r2SCAN predicts that monoclinic Ag(BF₄)F in #15 has a G-modulus of 7.6 GPa, a Young's modulus of 20.9 GPa, a negative ratio of transverse to axial strain of 0.37, a volumetric mass density of 3.77 g/cc, a bulk modulus under hydrostatic loading of 20.7 GPa and a universal anisotropic index of 7.9. r2SCAN predicts that orthorhombic SrCaPt in #62 has an unscreened intraband plasma energy of 2.50 eV, a smallest principal Drude plasma energy ħω_p of 2.42 eV, a lowest plasmon excitation energy of 8.63 eV, a plasmonic FOM (−Re ε/Im ε) at 633 nm of 0.75, a total solar absorptance of an opaque surface of 43 % and a visible transmittance T_vis at a film thickness of 10 nm of 45 %.